{"formula": "L10 NiPt", "sg": "P4/mmm", "xc": "r²SCAN", "remark": "doubtful: it includes the strain energy of another functional's geometry", "mixing enthalpy (reference states: Ni and Pt, both in space group Fm-3m) [meV atom⁻¹]": -135.5}
{"formula": "L12 Ni₃Pt", "sg": "Pm-3m", "xc": "SevenNet-0 (machine-learned potential)", "mixing enthalpy (reference states: Ni and Pt, both in space group Fm-3m) [meV atom⁻¹]": -44.82}